First-principles data

CuIn [P63/mmc, No. 194] (+3% [1-100] uniaxial strain, lateral dimensions fixed) was studied in r2SCAN meta-GGA, where its mean distance to the closest neighbouring atom equals 2.601 Å, its shortest Cu nearest-neighbour distance equals 2.463 Å and its distance from copper to the furthest atom in its first coordination sphere equals 2.743 Å.
IrCu3 [Pmmm, No. 47] (with the lattice vectors of IrRh3) was studied in r2SCAN meta-GGA, where its mean distance to the closest neighbouring atom equals 2.677 Å and its avg. NN distance at the Cu site (12 neighbors) equals 2.696 Å.
Ti2Mo2S5Se3 [P3m1, No. 156] (under +3.38% shear between [11-20] and [1-100]) was studied in r2SCAN+D3(BJ), where its mean distance to the closest neighbouring atom equals 2.433 Å, its shortest S nearest-neighbour distance equals 2.382 Å and its distance from sulfur to the furthest atom in its first coordination sphere equals 2.448 Å.
Within r2SCAN meta-GGA, V3GaO8 [Cm, No. 8] (-3.6% [010] uniaxial strain, lateral dimensions fixed) is found to have a mean distance to the closest neighbouring atom of 1.761 Å, a shortest O nearest-neighbour distance of 1.651 Å and a distance from oxygen to the furthest atom in its first coordination sphere of 2.255 Å.
Within r2SCAN meta-GGA, Mg8Cu2AlZn [P422, No. 89] (+1% [001] uniaxial strain, lateral dimensions fixed) is found to have a mean distance to the closest neighbouring atom of 2.712 Å, a shortest Mg nearest-neighbour distance of 2.769 Å and a distance from magnesium to the furthest atom in its first coordination sphere of 3.565 Å.
Within r2SCAN meta-GGA, InGa3BAs5 [R3m] (on the lattice of InGa3BP5) is found to have a mean distance to the closest neighbouring atom of 2.277 Å and a mean radius of the first coordination shell around the arsenic site of 2.339 Å.
Within DFT (PBEsol), In2Au4AsBi [Fmmm] (on the lattice of In2Au4SbBi) is found to have a mean distance to the closest neighbouring atom of 2.786 Å and an avg. NN distance at the As site (6 neighbors) of 2.792 Å.
Within DFT (PBEsol), CsRbP2F8 [C2, No. 5] (with the lattice vectors of CsRbAs2F8) is found to have a mean distance to the closest neighbouring atom of 1.915 Å and an avg. NN distance at the P site (4 neighbors) of 1.719 Å.
Within r2SCAN meta-GGA, Zn3Si5 [R-3m, No. 166] (with the lattice vectors of Zn3Ga5) is found to have a mean distance to the closest neighbouring atom of 2.679 Å and an avg. NN distance at the Si site (6 neighbors) of 2.679 Å.
ordered Hf0.5Zr0.5O2 [Pmmn, No. 59] (under +2.25% shear between [010] and [100]) was studied in DFT (PBEsol), where its mean distance to the closest neighbouring atom equals 2.067 Å, its shortest Hf nearest-neighbour distance equals 2.064 Å and its distance from hafnium to the furthest atom in its first coordination sphere equals 2.065 Å.
KGaGeS4 [I-4, No. 82] (with the lattice vectors of KGaSnS4) was studied in r2SCAN meta-GGA, where its mean distance to the closest neighbouring atom equals 2.395 Å and its avg. NN distance at the Ge site (4 neighbors) equals 2.248 Å.
Within r2SCAN+rVV10, Sn3CdO4 [Amm2] (on the lattice of Sn3ZnO4) is found to have a mean distance to the closest neighbouring atom of 2.162 Å and an avg. NN distance at the Cd site (4 neighbors) of 2.255 Å.
Within r2SCAN meta-GGA, CaZn3Al [I4mm] (on the lattice of SrZn3Al) is found to have a mean distance to the closest neighbouring atom of 2.726 Å and an avg. NN distance at the Ca site (16 neighbors) of 3.403 Å.
ordered In0.6Al0.4As [Imm2, No. 44] (with the lattice vectors of In3Al2P5) was studied in r2SCAN meta-GGA, where its mean distance to the closest neighbouring atom equals 2.428 Å and its avg. NN distance at the As site (4 neighbors) equals 2.483 Å.
K2BeGeTe4 [I-4, No. 82] ((001) in-plane biaxial strain of +3%, no out-of-plane cell relaxation) was studied in r2SCAN meta-GGA, where its mean distance to the closest neighbouring atom equals 2.802 Å, its shortest Te nearest-neighbour distance equals 2.490 Å and its distance from tellurium to the furthest atom in its first coordination sphere equals 2.647 Å.
Within HSE06 hybrid DFT, titania [Pna21, No. 33] (with the lattice vectors of GeO2) is found to have a mean distance to the closest neighbouring atom of 1.792 Å and an avg. NN distance at the Ti site (4 neighbors) of 1.797 Å.